Computed values

Task: estimate the DFT (r2SCAN) result for a Ga atom (bonded to 4 O; to 5 O without the defect; 2.43 Å from the defect) at an O vacancy (charge +2; the missing O was bonded to 2 Ga and 2 Zn; nearest metals Ga at 2.1 Å, Zn at 2.2 Å, Zn at 2.3 Å, Ga at 2.4 Å and In at 3.4 Å) in amorphous phase of InGaZnO$_{4}$ (3 K/ps quench) (remark: such values missed their lab check; a learned potential made the glass; the sign means little, as η is near 1).
Answer: ⁷¹Ga quadrupolar coupling constant C_Q -13.2 MHz and electric field gradient asymmetry parameter 0.90

Q: What does r2SCAN ΔSCF on HSE06 geometries give for a C atom (bonded to 1 C at 1.46 Å and 3 Si at 1.89 to 1.91 Å; bonded to the added C; 0.3 Å into the 4H-SiC from the interface) at interstitial C (charge -1; spin moment 1 μB; 1.1 Å into the amorphous SiO2 from the interface) in a stack of SiO$_{2}$ on (1$\bar{1}$00)-oriented SiC (4H polytype) (remark: atoms' shifts narrowly missed their lab check; one small model of the interface; the mean of any spin-split line; includes a wider rearrangement of the stack; atoms move off their sites)?
A: The shift in the carbon 1s core-electron binding energy from its mean inside the pristine 4H-SiC is 0.43 eV.

Task: estimate the DFT (r2SCAN) result for the Mn-Mn pair (Mn on Cu's site) in copper dialuminide (CuAl$_{2}$) (space group #140) (θ phase structure, 96-site supercell, 4.84 Å apart, on lattice sites 4.79 Å apart, sharing 1 host neighbour, antiparallel moments) (remark: not checked against measurements; the functionals find different magnetic states).
Answer: E$_{bind}$ (> 0 attractive, < 0 repulsive) 0.003 eV

Task: estimate the ωB97M-V/SMD//B3LYP-D4 result for the reaction of H$_{3}$PO$_{4}$ with the hafnium silicate model compound Hf(OSiH$_{3}$)$_{2}$(OH)-OSiH$_{3}$ to break the Hf–O bond under aqueous conditions (3 further explicit waters, etchant at 1 mol/L, a path on which the metal first binds the new group) (remark: this method missed its lab check; includes the metal's uptake of water; the metal may hold too few waters; forms with a further bridge, which can be much lower, were left out).
Answer: ΔE$_{el}$(separated reactants → reactant complex) -143.7 kJ/mol, electronic energy of the first transition state (Hf-O bond formation) relative to the separated reactants -116.0 kJ/mol, relative electronic energy of IM1 with the bond uncleaved and a new non-water group on the metal center (separated reactants as zero) -175.6 kJ/mol, electronic energy of TS2 (2 H transfers) relative to the separated reactants -137.9 kJ/mol, IM2 electronic energy vs. isolated reactants (non-water ligand added to metal, target bond unbroken) -150.2 kJ/mol and E$_{elec}$(TS3, Hf–O cleavage) − ΣE_elec(isolated reactants) -125.3 kJ/mol

Task: estimate the LAK on r2SCAN geometries result for a Zn atom (bonded to 5 O; to 4 O without the defect; 1.55 Å from the defect) at an O vacancy with one H 3.7 Å away (charge +1; as H on metal; the missing O was bonded to 3 In and 1 Zn; the metals nearest to the vacant site are Zn at 1.6 Å, In at 2.1 Å, In at 2.6 Å, Zn at 3.0 Å and In at 3.0 Å) in amorphous 5:1:3 indium-gallium-zinc oxide (remark: such values missed their lab check; a learned potential made the glass; the sign means little, as η is near 1).
Answer: nuclear quadrupole coupling constant C_Q of ⁶⁷Zn -7.0 MHz

Task: estimate the DFT (r2SCAN) result for an O atom (bonded to 3 Ga; 3.95 Å from the defect) at an O vacancy holding two H (charge +2; as one H on metal and a hydroxyl; the missing O was bonded to 2 In and 2 Ga; nearest metals Ga at 2.0 Å, In at 2.3 Å, Ga at 2.3 Å, In at 3.0 Å and In at 3.3 Å) in amorphous In-Ga-O with In:Ga = 1:1 (remark: such values missed their lab check; a learned potential made the glass).
Answer: ¹⁷O quadrupolar coupling constant C_Q 5.62 MHz and electric field gradient asymmetry parameter 0.37

Task: estimate the DFT (r2SCAN) result for InAlP$_{2}$ in space group P-4m2 doped to 6.8×10²⁰ cm⁻³ with Ge on the P sublattice (3.12% of sites) (ordered alloy, periodic array of neutral dopants, at the undoped r2SCAN lattice, no spin-orbit coupling) (remark: not checked against measurements).
Answer: doping-induced shift of the lowest level of the split conduction band edge (minority spin) 0.005 eV, weight of the conduction band minimum (CBM) state in its lowest split level, minority spin 49 %, shift due to doping of the second-lowest minority-spin level arising from the splitting of the conduction band minimum (CBM) 0.045 eV and spectral weight of the next-to-lowest minority-spin level formed by the splitting of the bottom of the conduction band 49 %

Task: estimate the DFT-PBEsol result for the band of the C-H stretch of CH3 bonded to C (the lower in wavenumber of 2 such; one mode per cell) at the reacting site after the step Pt(MeCp)Me3 → Pt(MeCp)Me2* + Me* on adsorbate-free Ir(111) (1.0 nm² cell) (remark: not checked against measurements; other bonds also changed, which the equation doesn't show; the product may have lower forms).
Answer: infrared intensity I$_{⊥}$ (per cell, field perpendicular to the surface plane) 0.0 km/mol

Q: What does DD-RSH-CAM give for Bi on Ti's site in tetragonal BaTiO3 (space group P4mm) (remark: the perfect host is probably unstable at 0 K)?
A: The shortest Bi–O bond length, q = +1 is 2.05 Å, the displacement of Bi from the lattice site in charge state +1 is 0.14 Å, the shortest Bi–O bond length, q = -1 is 2.21 Å and the displacement of Bi from the lattice site in charge state -1 is 0.07 Å.

Q: What does DD-PBE0 on HSE06 geometries give for Ca on Zr's site next to F on O's site in monoclinic ZrO2 (space group P21/c) (charge 0, spin 1/2, on the O site with 3 Zr at a mean 2.09 Å, about C1 symmetry, nucleus: Ca with 1 F at 2.23 Å and 6 O at 2.26 to 2.40 Å, part of the defect, 2.36 Å from the atom with the most spin) (remark: this charge is never the stable one; the isotropic part lacks core polarization)?
A: The a$_{iso}$ for calcium-43 is -10.4 MHz and the anisotropic ⁴³Ca hyperfine constant b (A∥ = a + 2b) is -2.46 MHz.

Task: estimate the DFT (r2SCAN) result for dissolved Ca in zirconium (Zr) (space group #194) (remark: this method missed its lab check on differences between solutes).
Answer: Q$_{vac}$ (equilibrium, from the most stable site) 2.85 eV

Task: estimate the DFT (r2SCAN) result for a Zn atom (bonded to 5 O at 1.96 to 2.20 Å) in amorphous In-Ga-Zn oxide (In:Ga:Zn = 3:2:1) (defect-free, quenched sample 6) (remark: such values missed their lab check; a learned potential made the glass).
Answer: nuclear quadrupole coupling constant C_Q of ⁶⁷Zn 30.2 MHz and electric field gradient asymmetry parameter 0.78